Computed values

With r2SCAN meta-GGA, we obtain for Cl substituting for C in TaMo3CN3 [P3m1] (1 in 4) (remark: doubtful: the average over energy may be far from the value at the Fermi level itself, and can even change the other way) a density of states N(E) averaged over approximately E<sub>F</sub> ± 0.4 eV of 0.357 states/eV per atom.
With r2SCAN meta-GGA, we obtain for ScCoBN [P4/nmm] a unit cell dimension a of 3.303 angstrom and a cell length c of 7.272 angstrom.